Computed values

## MFM capacitor at V = 0 (film: Pca21 Hf$_{0.5}$Zr$_{0.5}$O$_2$ (001), both electrodes: Mo (110)), 8 cation planes thick, ordered alloy, bcc Mo strained to fit the film, abrupt single-domain model, polarization counted from cubic fluorite, with Sc in place of all the outermost cations and 1/2 O removed for each outermost cation at its top interface, at the bottom electrode
RPBE on r²SCAN+rVV10 geometries results
remark: the same calculation in r2SCAN+rVV10 missed its lab check; includes any change in the interface's bonding
change in the electron barrier on polarization switching (pointing away from the electrode minus toward it): -0.02 eV

## a-Ga-Zn-O (cation ratio Ga:Zn = 1:1), O atom (bonded to 1 Ga and 2 Zn; 3.12 Å from the defect) at an O vacancy (charge 0; the missing O was bonded to 3 Ga; nearest metals Ga at 1.5 Å, Ga at 1.9 Å, Ga at 2.1 Å, Zn at 3.2 Å and Zn at 3.6 Å)
LAK on r²SCAN geometries results
remark: such values missed their lab check; a learned potential made the glass; includes a lasting rearrangement of the glass
quadrupole coupling C_Q of ¹⁷O: 4.27 MHz

## non-crystalline Si$_3$N$_4$ with NH$_2$ and NH, rearranged, then with added HCl at an areal density of 0.9 nm⁻², recoil ejection of SiCl from the surface, one run with SiCl recoiling as a unit at an initial 31.97 eV along the outward normal, bound to the surface by 3 Si–N bonds, its Si starting 2.31 Å below the uppermost atom, 1.16 nm² supercell at 0 K
r²SCAN molecular dynamics results
remark: a learned potential made the glass
gain in potential energy (at 5.5 fs): 2.55 eV
gain in potential energy (at 11.09 fs): 6.45 eV
gain in potential energy (at 16.8 fs): 9.03 eV
gain in potential energy (at 23.55 fs): 10.79 eV
gain in potential energy (at 30.45 fs): 12.26 eV
gain in potential energy (at 37.57 fs): 13.82 eV

## the aqueous cleavage of the Si-C bond of Si(OH)F2-CH3 (a cluster model of a low-k organosilicate) by HF, 3 further explicit waters, etchant at 1 mol/L, associative path
PBE0-D3(BJ)/SMD//B3LYP-D4 results
remark: this method missed its lab check
Gibbs energy of the product complex relative to the separated reactants (25 °C): -59.1 kJ/mol

## Ru2Al3 (space group I4/mmm), free-standing 0.36 nm thick (101) film, 6 atomic layers, both faces Al-terminated and cut 0.58 Å above the next Al layer, 300 K, current along [010]
RPBE on rescaled r²SCAN geometries results
remark: not checked against measurements; partly reconstructed from the ideal cut
ballistic conductance per width (Fermi level shifted by -0.2 eV): 3.47 G₀/nm
ballistic conductance per width (Fermi level shifted by -0.1 eV): 3.25 G₀/nm
ballistic conductance per width (Fermi level shifted by +0.1 eV): 2.70 G₀/nm
ballistic conductance per width (Fermi level shifted by +0.2 eV): 2.59 G₀/nm

## α-gallium nitride, Sn–S complex (Sn$_{Ga}$–S$_{N}$), spin magnetic moments of 0 and 1 μB in charge states +2 and +1, respectively, metastable in charge state +2
DD-r²SCAN results
remark: the pair isn't bound at some charges; such values missed their lab check
relaxation energy (charge +2, from the geometry of charge +1): 0.93 eV
Huang Rhys factor (charge +2, from the geometry of charge +1): 33
effective phonon energy (charge +2, along the +2/+1 configuration coordinate): 25 meV
effective phonon energy (charge +1, along the +2/+1 configuration coordinate): 26 meV
emission width at 0 K (hole capture at charge +1): 0.42 eV

## Zn/Zr co-substituted wurtzite AlN with cation-site fractions of 8.33% Zn and 8.33% Zr, (0001) epitaxial film, -3% biaxial strain, alloy modeled by one Al$_{40}$Zn$_4$Zr$_4$N$_{48}$ SQS, polarization reversal of 48 formula units along the lowest path found without constraints
HSE06 on r²SCAN+rVV10 geometries results
calculated band gap (at the transition state): 3.18 eV

## 3C-silicon carbide, C–C complex (C$_{Si}$–C$_{Si}$), most stable geometry for each charge state
r2SCAN meta-GGA results
remark: not checked against measurements
relaxation volume (charge +2, Fermi level at the valence band top): -14.4 Å³
relaxation volume (charge +2, Fermi level at the conduction band bottom): -15.3 Å³
slope of the formation energy with tensile biaxial strain in the (001) plane (charge +2, Fermi level at the valence band top, minimum over orientations): 270 meV/%
slope of the formation energy with tensile biaxial strain in the (001) plane (charge +2, Fermi level at the valence band top, maximum over orientations): 289 meV/%
slope of the formation energy with tensile strain under uniaxial stress along [110] (charge +2, Fermi level at the valence band top, minimum over orientations): 78 meV/%
slope of the formation energy with tensile strain under uniaxial stress along [110] (charge +2, Fermi level at the valence band top, maximum over orientations): 208 meV/%